Computed values

| formula | system | method | remark | forward activation barrier from the adsorbed reactant [eV] |
|---|---|---|---|---|
| conversion of the ring species cyclo[CH2CH2CH2CH2CH]* to cyclo[CH2CH2CH2CHCH]* with release of H* onto Ru(0001) | - | RPBE//rev-vdW-DF2 | - | 0.15 |
| the reaction Mo(C6H6)2* → Mo(C6H6)* + C6H6* on Mo(110) precovered with 4.6 H per nm² | 1.75 nm² cell | r2SCAN+rVV10//rev-vdW-DF2 | the same calculation in rev-vdW-DF2 missed its lab check on clean surfaces' barriers; a lower path, on which other bonds change too, may exist; the path may rise further; only an estimate, as no saddle converged | 1.14 |